According to r²SCAN+rVV10, LiAg2IrF8 [P2/m] has an Ag 4d electron count per atom (filled states) of 9.6, a DOS-weighted average of E − E_VBM over occupied Ag 4d states of -1.77 eV, an Ir 5d electron count per atom (filled states) of 6.4, a DOS-weighted average of E − E_VBM over occupied Ir 5d states of -3.60 eV, a F 2p electron count per atom (filled states) of 5.6 and a DOS-weighted average of E − E_VBM over occupied F 2p states of -4.52 eV.
At the r²SCAN+rVV10 level, Cs2H2Cl3F [Fmm2] shows a F 2p electron count per atom (filled states) of 5.6 and a DOS-weighted average of E − E_VBM over occupied F 2p states of -4.10 eV.
At the DFT-r2SCAN level, Hf5Mn4In [P4/mmm] shows an In 5p electron count per atom (filled states) of 2.4 and a band center ε_5p − EF of occupied In states of -3.15 eV.
According to DFT-r2SCAN, Y2AuSn2 [C2/m] has an Y 4d electron count per atom (filled states) of 2.1, a band center ε_4d − EF of occupied Y states of -2.12 eV, an Au 5d electron count per atom (filled states) of 9.6, a band center ε_5d − EF of occupied Au states of -5.30 eV, a Sn 5s electron count per atom (filled states) of 1.4 and a band center ε_5s − EF of occupied Sn states of -7.83 eV.
At the DFT-r2SCAN level, Li2BaSrH6 [Fm-3m] shows a Ba 5p electron count per atom (filled states) of 6.0, a DOS-weighted average of E − E_VBM over occupied Ba 5p states of -12.07 eV, a H 1s electron count per atom (filled states) of 1.6 and a DOS-weighted average of E − E_VBM over occupied H 1s states of -2.12 eV.
According to r²SCAN+U, FePaF6 [Immm] has a Fe 3d electron count per atom (filled states) of 6.1, a DOS-weighted average of E − E_VBM over occupied Fe 3d states of -4.70 eV, a Pa 6d electron count per atom (filled states) of 1.1, a DOS-weighted average of E − E_VBM over occupied Pa 6d states of -7.26 eV, a Pa 5f electron count per atom (filled states) of 1.7 and a DOS-weighted average of E − E_VBM over occupied Pa 5f states of -2.46 eV.
According to DFT-r2SCAN, Y4PtGa3 [Pmm2] has an Y 4d electron count per atom (filled states) of 1.9, a band center ε_4d − EF of occupied Y states of -1.81 eV, a Pt 5d electron count per atom (filled states) of 8.9, a band center ε_5d − EF of occupied Pt states of -3.43 eV, a Ga 4s electron count per atom (filled states) of 1.1 and a band center ε_4s − EF of occupied Ga states of -6.27 eV.
At the DFT-r2SCAN level, Pb2(SeO4)F2 [C2/c] shows a Pb 6s electron count per atom (filled states) of 1.9, a DOS-weighted average of E − E_VBM over occupied Pb 6s states of -5.09 eV, a Pb 6p electron count per atom (filled states) of 0.7, a DOS-weighted average of E − E_VBM over occupied Pb 6p states of -3.85 eV, a Se 4p electron count per atom (filled states) of 1.4 and a DOS-weighted average of E − E_VBM over occupied Se 4p states of -5.84 eV.
According to DFT-r2SCAN, CaZn2Sn2 [P2_1/m] has a Zn 3d electron count per atom (filled states) of 10, a band center ε_3d − EF of occupied Zn states of -8.04 eV, a Sn 5s electron count per atom (filled states) of 1.7, a band center ε_5s − EF of occupied Sn states of -7.75 eV, a Sn 5p electron count per atom (filled states) of 3.7 and a band center ε_5p − EF of occupied Sn states of -3.10 eV.
At the r²SCAN+U+rVV10 level, CsCrI3 [Pbcn] shows a Cs 5p electron count per atom (filled states) of 6.0, a DOS-weighted average of E − E_VBM over occupied Cs 5p states of -8.49 eV, a Cr 3d electron count per atom (filled states) of 4.7, a DOS-weighted average of E − E_VBM over occupied Cr 3d states of -2.03 eV, an I 5p electron count per atom (filled states) of 5.5 and a DOS-weighted average of E − E_VBM over occupied I 5p states of -2.51 eV.
At the DFT-r2SCAN level, Ti5WRh4 [P4/mmm] shows a Ti 3d electron count per atom (filled states) of 2.8, a band center ε_3d − EF of occupied Ti states of -2.56 eV, a W 5d electron count per atom (filled states) of 5.2, a band center ε_5d − EF of occupied W states of -2.03 eV, a Rh 4d electron count per atom (filled states) of 8.3 and a band center ε_4d − EF of occupied Rh states of -3.56 eV.
According to r²SCAN+U+rVV10, CoU2F10·8H2O [P21/c] has a Co 3d electron count per atom (filled states) of 7.2, a DOS-weighted average of E − E_VBM over occupied Co 3d states of -3.10 eV, a U 6d electron count per atom (filled states) of 1.1, a DOS-weighted average of E − E_VBM over occupied U 6d states of -6.21 eV, a U 5f electron count per atom (filled states) of 2.6 and a DOS-weighted average of E − E_VBM over occupied U 5f states of -1.06 eV.
At the DFT-r2SCAN level, VFe14Ga [Cmmm] shows a Ga 4p electron count per atom (filled states) of 3.0 and a band center ε_4p − EF of occupied Ga states of -3.89 eV.
At the r²SCAN+rVV10 level, KNa3Zr2Se6 [C2/m] shows a K 3p electron count per atom (filled states) of 6.0, a DOS-weighted average of E − E_VBM over occupied K 3p states of -12.68 eV, a Zr 4d electron count per atom (filled states) of 2.6, a Se 4p electron count per atom (filled states) of 4.9 and a DOS-weighted average of E − E_VBM over occupied Se 4p states of -1.77 eV.
At the r²SCAN+rVV10 level, β-KBiP2Se6 shows a Se 4p electron count per atom (filled states) of 4.5 and a DOS-weighted average of E − E_VBM over occupied Se 4p states of -2.01 eV.
At the DFT-r2SCAN level, barium zinc pyrovanadate [P2_1/c] shows an O 2p electron count per atom (filled states) of 4.9 and a DOS-weighted average of E − E_VBM over occupied O 2p states of -2.00 eV.